{"compound": "CuInP2S6-type monolayer of CuInP2Se6", "system": "at +2% biaxial strain, in a form with the mobile ion in the middle plane, moved towards the phosphorus, on the polar form's lattice", "method": "DFT (PBEsol)", "remark": "not checked against measurements", "E_rel (reference: polar phase) [meV per 10-atom cell]": 104.52}
{"compound": "CuInP2S6-type monolayer of CuSbP2Se6", "system": "paraelectric reference structure, lattice constants of the ferroelectric phase", "method": "DFT-LDA", "remark": "not checked against measurements", "E_rel (reference: polar phase) [meV per 10-atom cell]": 39.36}
{"compound": "CuInP2S6-type monolayer of AgBiP2S6", "system": "antipolar phase with polarization reversed in every other row of cells, on the polar lattice", "method": "DFT-LDA", "remark": "not checked against measurements", "E_rel (reference: polar phase) [meV per 10-atom cell]": 12.6}
{"compound": "CuInP2S6-type monolayer of CuLaP2Se6", "system": "antipolar phase with polarization reversed in every other row of cells, on the polar lattice", "method": "r2SCAN+rVV10", "remark": "not checked against measurements", "E_rel (reference: polar phase) [meV per 10-atom cell]": -193.50}